rutile TiO2 (P42/mnm), interstitial Zn; r2SCAN (remark: a lower state may be missing); unpaired electrons (charge +2): 0.0; unpaired electrons (charge +1): 1
zinc-blende BP, chlorine at an interstitial site (Cl_i); r2SCAN (remark: the spin is unsure; a lower state may be missing); unpaired electrons (charge +1): 0.0; unpaired electrons (charge 0): 1; local moment on the Cl atom (charge 0, in its PAW sphere): 0.04 μB
monoclinic ScAl7N8 (Cm, No. 8), aluminum-site chromium (Cr_Al), ordered alloy, Wyckoff position 2a, coordinated by 4 N at an average distance of 1.91 Å; r2SCAN; unpaired electrons (charge +3): 0.0; unpaired electrons (charge +2): 1; unpaired electrons (charge +1): 2; unpaired electrons (charge 0): 3; unpaired electrons (charge -1): 4; unpaired electrons (charge -2): 5
monoclinic Al7BN8 (Cm, No. 8), boron-site carbon (C_B), ordered phase of the alloy; r2SCAN; unpaired electrons (charge +1): 0.0; unpaired electrons (charge 0): 1; unpaired electrons (charge -1): 0.0; local moment on the C atom (charge 0, in its PAW sphere): 0.46 μB
B-Ta2O5 (C2/c, No. 15), argon at an interstitial site (Ar_i); r2SCAN (remark: a lower state may be missing; the spin is unsure; the guest may have taken a host atom's site); unpaired electrons (charge +3): 1; local moment on the Ar atom (charge +3, in its PAW sphere): 0.00 μB
ζ-Nb2O5, niobium-site silicon (Si_Nb); r2SCAN (remark: the spin is unsure); unpaired electrons (charge +3): 2; unpaired electrons (charge -1): 0.0; local moment on the Si atom (charge +3, in its PAW sphere): 0.00 μB
diamond (C), molybdenum at an interstitial site (Mo_i); r2SCAN (remark: the spin is unsure; a lower state may be missing); unpaired electrons (charge +1): 1; unpaired electrons (charge 0): 0.0; unpaired electrons (charge -1): 1; local moment on the Mo atom (charge +1, in its PAW sphere): 0.43 μB; local moment on the Mo atom (charge -1, in its PAW sphere): 0.43 μB
rutile SnO2 (P42/mnm, No. 136), oxygen-site phosphorus (P_O); r2SCAN; unpaired electrons (charge +5): 0.0; unpaired electrons (charge +3): 0.0; unpaired electrons (charge +1): 0.0; unpaired electrons (charge 0): 1; local moment on the P atom (charge 0, in its PAW sphere): 0.40 μB
Ge, tellurium substitutional (Te_Ge); r2SCAN; unpaired electrons (charge +2): 0.0; unpaired electrons (charge +1): 1; unpaired electrons (charge 0): 0.0; local moment on the Te atom (charge +1, in its PAW sphere): 0.08 μB
hexagonal La2O3 (P-3m1, No. 164), tantalum at an interstitial site (Ta_i); r2SCAN (remark: the spin is unsure; a lower state may be missing); unpaired electrons (charge +5): 0.0; unpaired electrons (charge +3): 2; unpaired electrons (charge +1): 0.0; local moment on the Ta atom (charge +3, in its PAW sphere): 1.01 μB
monoclinic As2Se3 (C2/m, No. 12), arsenic-site copper (Cu_As), 4i Wyckoff site, 6 Se neighbours, mean distance 2.68 Å; r2SCAN+rVV10 (remark: a lower state may be missing; the spin is unsure); unpaired electrons (charge -4): 0.0
monoclinic HfZrO4 (P21, No. 4), hafnium-site tungsten (W_Hf), ordered phase of the alloy; r2SCAN (remark: the spin is unsure); unpaired electrons (charge -4): 0.0; local moment on the W atom (charge +1, in its PAW sphere): 0.84 μB; local moment on the W atom (charge 0, in its PAW sphere): 1.66 μB; local moment on the W atom (charge -1, in its PAW sphere): 2.36 μB; local moment on the W atom (charge -2, in its PAW sphere): 1.62 μB; local moment on the W atom (charge -3, in its PAW sphere): 0.89 μB
zinc-blende SiC, silicon-site manganese (Mn_Si); r2SCAN; unpaired electrons (charge +1): 2; unpaired electrons (charge 0): 3; unpaired electrons (charge -1): 4; local moment on the Mn atom (charge +1, in its PAW sphere): 2.23 μB; local moment on the Mn atom (charge 0, in its PAW sphere): 2.88 μB; local moment on the Mn atom (charge -1, in its PAW sphere): 3.42 μB
alpha-Al2O3 (R-3c), Se on O's site; r2SCAN; unpaired electrons (charge +6): 0.0; unpaired electrons (charge +5): 1; unpaired electrons (charge +4): 0.0; unpaired electrons (charge +2): 0.0; unpaired electrons (charge +1): 1; unpaired electrons (charge 0): 0.0
AlAs, aluminum-site strontium (Sr_Al); r2SCAN; unpaired electrons (charge +1): 0.0; unpaired electrons (charge 0): 1; unpaired electrons (charge -1): 0.0
sinoite (Si2ON2), silicon-site beryllium (Be_Si); r2SCAN (remark: the spin is unsure); unpaired electrons (charge 0): 2; unpaired electrons (charge -1): 1; unpaired electrons (charge -2): 0.0; local moment on the Be atom (charge 0, in its PAW sphere): -0.03 μB
CuAu-ordered GaAlAs2 (P-4m2, No. 115), aluminum-site antimony (Sb_Al), ordered phase of the alloy; r2SCAN; unpaired electrons (charge +2): 0.0; unpaired electrons (charge +1): 1; unpaired electrons (charge 0): 0.0; local moment on the Sb atom (charge +1, in its PAW sphere): 0.09 μB
hexagonal CdSe, cadmium-site copper (Cu_Cd); r2SCAN+rVV10; unpaired electrons (charge 0): 1; unpaired electrons (charge -1): 0.0
2H-WSe2 (P63/mmc, No. 194), tungsten-site barium (Ba_W); r2SCAN+rVV10 (remark: the spin is unsure); unpaired electrons (charge +1): 1; unpaired electrons (charge -1): 1; local moment on the Ba atom (charge +1, in its PAW sphere): 0.02 μB; local moment on the Ba atom (charge -1, in its PAW sphere): 0.02 μB
argutite (GeO2), oxygen-site hydrogen (H_O); r2SCAN; unpaired electrons (charge +1): 0.0; unpaired electrons (charge 0): 1
monoclinic YAl3N4 (Cm, No. 8), aluminum-site cobalt (Co_Al), ordered alloy, Wyckoff position 2a, coordinated by 4 N at an average distance of 1.96 Å; r2SCAN; unpaired electrons (charge +2): 4; unpaired electrons (charge +1): 5; unpaired electrons (charge 0): 4; unpaired electrons (charge -1): 3; unpaired electrons (charge -2): 2; local moment on the Co atom (charge +2, in its PAW sphere): 2.44 μB
YAG (Y3Al5O12), aluminum-site lanthanum (La_Al), Wyckoff 16a site, 6-fold coordinated by O, mean neighbour distance 1.92 Å; r2SCAN; unpaired electrons (charge +1): 1; unpaired electrons (charge 0): 0.0
tungstenite (WS2) (P63/mmc, No. 194), tungsten-site silicon (Si_W); r2SCAN+rVV10 (remark: the spin is unsure); unpaired electrons (charge -1): 1; unpaired electrons (charge -2): 0.0; local moment on the Si atom (charge -1, in its PAW sphere): 0.01 μB
rutile MgF2 (P42/mnm, No. 136), magnesium-site scandium (Sc_Mg); r2SCAN; unpaired electrons (charge +1): 0.0; unpaired electrons (charge 0): 1; local moment on the Sc atom (charge 0, in its PAW sphere): 0.80 μB